Compound & System & Method & Remark & Result \\
\hline
the reaction H2O* → OH* + H* on Mo(321) precovered with 7.2 Cl per nm² & 1.11 nm² cell & harmonic transition-state theory on r2SCAN+rVV10//rev-vdW-DF2 & the same calculation in rev-vdW-DF2 missed its lab check on clean surfaces' barriers & log10 of the rate constant of the forward reaction in s⁻¹ at 200 °C 10.8; log10 of the rate constant of the forward reaction in s⁻¹ at 300 °C 11.1; log10 of the rate constant of the forward reaction in s⁻¹ at 400 °C 11.3; log10(k_rev/s⁻¹) at 300 °C, per site at unit coverages -1.6 \\
reaction Rh(MeCp)(chd)* → Rh(cyclo[C(CH2)CHCHCHCH])(chd)* + H* on Rh(111) precovered with 10.2 H per nm² & 1.57 nm² cell, chd: 1,3-cyclohexadiene & harmonic transition-state theory on optB88-vdW//rev-vdW-DF2 & the same calculation in rev-vdW-DF2 missed its lab check on clean surfaces' barriers; may be too fast, as any rise to the separated fragments isn't counted & log10 of the rate constant of the forward reaction in s⁻¹ at 200 °C 8.1; log10 of the rate constant of the forward reaction in s⁻¹ at 300 °C 8.9; log10 of the rate constant of the forward reaction in s⁻¹ at 400 °C 9.5 \\
RuCl4(ads) → RuCl3(ads) + Cl(ads) on Ru(0001) at a C2H5 precoverage of 4.9 nm⁻² & surface cell area 1.02 nm² & harmonic transition-state theory on r2SCAN+rVV10//rev-vdW-DF2 & the same calculation in rev-vdW-DF2 missed its lab check on clean surfaces' barriers; the layer rearranges into a higher form than its reference, and a lower one may exist; the layer has a lower arrangement that the search missed; the barrier may be too high, as the path starts above the reactants' lowest state; the search may have missed a lower arrangement of the layer; may be too fast, as any rise to the separated fragments isn't counted; may be bound too weakly, as this method favours another spin & log10 of the rate constant of the forward reaction in s⁻¹ at 200 °C 1.0; log10 of the rate constant of the forward reaction in s⁻¹ at 300 °C 3.0; log10 of the rate constant of the forward reaction in s⁻¹ at 400 °C 4.4 \\
reaction IrCp(CO)2* + O* → Ir(cyclo[CCHCHCHCH])(CO)2* + OH* on Ir(211) precovered with 7.7 O per nm² & surface cell area 1.82 nm² & harmonic transition-state theory on r2SCAN+rVV10//rev-vdW-DF2 & the same calculation in rev-vdW-DF2 missed its lab check on clean surfaces' barriers; an adsorbed state may be short-lived; may be too fast, as any rise to the separated fragments isn't counted & base-10 logarithm of the per-site forward rate constant in s⁻¹ at 200 °C and unit coverages 1.2; base-10 logarithm of the per-site forward rate constant in s⁻¹ at 300 °C and unit coverages 3.3; base-10 logarithm of the per-site forward rate constant in s⁻¹ at 400 °C and unit coverages 4.8 \\
Si3H8* → SiH3SiH2SiH2* + H* on tetragonal MoSi2(112), Si-terminated, 4.0 PF3 nm⁻² precoverage & surface cell area 1.24 nm² & harmonic transition-state theory on optB88-vdW//rev-vdW-DF2 & the same calculation in rev-vdW-DF2 missed its lab check on clean surfaces' barriers; the surface itself rearranges; the layer rearranges into a lower form than its reference; an adsorbed state may be short-lived; the layer has a lower arrangement that the search missed; counts from the reactant's rearranged layer; the top may be too high, as its layer is in a higher form than the reactant's; the search may have missed a lower arrangement of the layer & log10 of the rate constant of the forward reaction in s⁻¹ at 200 °C 7.2; log10 of the rate constant of the forward reaction in s⁻¹ at 300 °C 8.0; log10 of the rate constant of the forward reaction in s⁻¹ at 400 °C 8.6 \\
the reaction CH3C(C)O* → CH3CC* + O* on Si-terminated MnP-type RhSi(011) (axes b < a < c) precovered with 15.2 Si per nm² & 1.58 nm² cell & harmonic transition-state theory on optB88-vdW//rev-vdW-DF2 & the same calculation in rev-vdW-DF2 missed its lab check on clean surfaces' barriers; the surface itself rearranges; the barrier may be too high, as the path starts above the reactants' lowest state & log10 of the rate constant of the forward reaction in s⁻¹ at 200 °C 1.1; log10 of the rate constant of the forward reaction in s⁻¹ at 300 °C 3.1; log10 of the rate constant of the forward reaction in s⁻¹ at 400 °C 4.6 \\
cleavage of AlHI2* into AlI2* and H* on the Al/Cu-terminated (101) surface of θ-phase CuAl2 & - & harmonic transition-state theory on r2SCAN+rVV10//rev-vdW-DF2 & the same calculation in rev-vdW-DF2 missed its lab check on barriers & log10 of the rate constant of the forward reaction in s⁻¹ at 200 °C 10.0; log10 of the rate constant of the forward reaction in s⁻¹ at 300 °C 10.5; log10 of the rate constant of the forward reaction in s⁻¹ at 400 °C 10.8; log10(k_rev/s⁻¹) at 300 °C, per site at unit coverages 9.5; base-10 logarithm of the reactive sticking coefficient at 300 °C 0.0 \\
dissociation of adsorbed cyclo[C(CH2CH3)(SiH)CHCHCHCH] into adsorbed EtCp and SiH on the Co/Si-terminated (110) surface of CoSi2 & - & harmonic transition-state theory on optB88-vdW//rev-vdW-DF2 & the same calculation in rev-vdW-DF2 missed its lab check on barriers & log10 of the rate constant of the forward reaction in s⁻¹ at 200 °C 6.2; log10 of the rate constant of the forward reaction in s⁻¹ at 300 °C 7.5; log10 of the rate constant of the forward reaction in s⁻¹ at 400 °C 8.5; log10(k_rev/s⁻¹) at 300 °C, per site at unit coverages 4.7 \\
*AlH(CH3)2Cl + *NiCl → *AlH(CH3)Cl + *Ni(CH3)Cl on Al-terminated Ni2Al3(10-11) & - & harmonic transition-state theory on optB88-vdW//rev-vdW-DF2 & the same calculation in rev-vdW-DF2 missed its lab check on barriers & base-10 logarithm of the per-site forward rate constant in s⁻¹ at 200 °C and unit coverages 2.7; base-10 logarithm of the per-site forward rate constant in s⁻¹ at 300 °C and unit coverages 4.3; base-10 logarithm of the per-site forward rate constant in s⁻¹ at 400 °C and unit coverages 5.4; log10(k_rev/s⁻¹) at 300 °C, per site at unit coverages 3.5 \\
Si2H6* → SiH3SiH2* + H* on Br-precovered, Si-terminated TaSi2(10-12) (7.9 Br/nm²) & surface cell area 1.53 nm² & harmonic transition-state theory on optB88-vdW//rev-vdW-DF2 & the same calculation in rev-vdW-DF2 missed its lab check on clean surfaces' barriers; the surface itself rearranges; it may split as it lands; the layer has a lower arrangement that the search missed; the saddle has no imaginary mode on a rigid slab; the layer rearranges into a higher form than its reference, and a lower one may exist; may include a further rebuilding of the surface; DFT didn't follow the whole path & log10 of the rate constant of the forward reaction in s⁻¹ at 200 °C -1.8; log10 of the rate constant of the forward reaction in s⁻¹ at 300 °C 0.3; log10 of the rate constant of the forward reaction in s⁻¹ at 400 °C 1.8 \\
reaction Ti(CH3CH(CH3)O)4* + H* → Ti(CH3CH(CH3)O)3* + CH3CH(CH3)OH* on Si/Ti-terminated C54-TiSi2(131) (axes a < b < c) & - & harmonic transition-state theory on r2SCAN+rVV10//rev-vdW-DF2 & the same calculation in rev-vdW-DF2 missed its lab check on barriers; the saddle is only one stage's, and another may be higher; DFT didn't follow the whole path & base-10 logarithm of the per-site forward rate constant in s⁻¹ at 200 °C and unit coverages -2.5; base-10 logarithm of the per-site forward rate constant in s⁻¹ at 300 °C and unit coverages 0.3; base-10 logarithm of the per-site forward rate constant in s⁻¹ at 400 °C and unit coverages 2.2; log10(k_rev/s⁻¹) at 300 °C, per site at unit coverages -6.8 \\
the reaction Al(Me-amd)(CH3)2* → Al(Me-amd)(CH3)* + CH3* on Al/Cu-terminated η2-CuAl(001) (axes b < c < a) & Me-amd: N,N'-dimethylacetamidinate & harmonic transition-state theory on optB88-vdW//rev-vdW-DF2 & the same calculation in rev-vdW-DF2 missed its lab check on barriers & log10 of the rate constant of the forward reaction in s⁻¹ at 200 °C 8.1; log10 of the rate constant of the forward reaction in s⁻¹ at 300 °C 9.1; log10 of the rate constant of the forward reaction in s⁻¹ at 400 °C 9.8; log10(k_rev/s⁻¹) at 300 °C, per site at unit coverages 2.0; base-10 logarithm of the reactive sticking coefficient at 300 °C 0.0 \\
scission of surface-bound Al(C2H5)2 into surface-bound Al(C2H5) and C2H5 on the Al/Ru termination of RuAl(110) & - & harmonic transition-state theory on RPBE//rev-vdW-DF2 & - & log10 of the rate constant of the forward reaction in s⁻¹ at 200 °C 12.0; log10 of the rate constant of the forward reaction in s⁻¹ at 300 °C 12.1; log10 of the rate constant of the forward reaction in s⁻¹ at 400 °C 12.1; log10(k_rev/s⁻¹) at 300 °C, per site at unit coverages 10.0 \\
elementary step SiH3Cl* → SiH2Cl* + H* on the Co/Si-terminated CoSi(100) surface precovered by 1.3 iPr-amd nm⁻² & 1.56 nm² cell, iPr-amd: N,N'-diisopropylacetamidinate & harmonic transition-state theory on rev-vdW-DF2 & this method missed its lab check on clean surfaces' barriers; it may split as it lands & log10 of the rate constant of the forward reaction in s⁻¹ at 200 °C 10.8; log10 of the rate constant of the forward reaction in s⁻¹ at 300 °C 11.2; log10 of the rate constant of the forward reaction in s⁻¹ at 400 °C 11.6 \\
reaction HfCp(NH)Cl2* → HfCpCl2* + NH* on Hf/N-terminated HfN(100) & - & harmonic transition-state theory on rev-vdW-DF2 & this method missed its lab check on barriers & log10 of the rate constant of the forward reaction in s⁻¹ at 200 °C -3.8; log10 of the rate constant of the forward reaction in s⁻¹ at 300 °C -0.9; log10 of the rate constant of the forward reaction in s⁻¹ at 400 °C 1.1; log10(k_rev/s⁻¹) at 300 °C, per site at unit coverages 9.9 \\
surface reaction cyclo[CCHCHCHCHCH](ads) → cyclo[CCCHCHCHCH](ads) + H(ads) on Pt(111) & - & harmonic transition-state theory on optB88-vdW//rev-vdW-DF2 & the same calculation in rev-vdW-DF2 missed its lab check on barriers & log10 of the rate constant of the forward reaction in s⁻¹ at 200 °C 7.9; log10 of the rate constant of the forward reaction in s⁻¹ at 300 °C 9.2; log10 of the rate constant of the forward reaction in s⁻¹ at 400 °C 10.0; log10(k_rev/s⁻¹) at 300 °C, per site at unit coverages 6.0 \\